Computed values

Task: estimate the r2SCAN result for rutile GeO₂ (P42/mnm) doped with Sb on 6.25% of the Ge sites (2.2×10²¹ cm⁻³) (regularly spaced neutral dopants, constrained to the pristine r2SCAN cell, no SO coupling) (remark: the same calculation in HSE06 missed its lab check).
Answer: c-axis electron conductivity mass of the pristine host under equivalent rigid-band n-type doping 0.492 m₀ and in-plane (⊥ c) electron optical mass for the rigid-band host at equal carrier concentration 0.597 m₀

Task: estimate the LAK on r2SCAN geometries result for hexagonal AlN (P63mc) in which O substitutes for 1.39% of the N (dopant concentration 6.7×10²⁰ cm⁻³) (regularly spaced neutral dopants, constrained to the pristine r2SCAN cell, no SO coupling) (remark: the same calculation in HSE06 missed its lab check).
Answer: c-axis electron conductivity mass of the pristine host under equivalent rigid-band n-type doping 0.443 m₀ and in-plane (⊥ c) electron optical mass for the rigid-band host at equal carrier concentration 0.462 m₀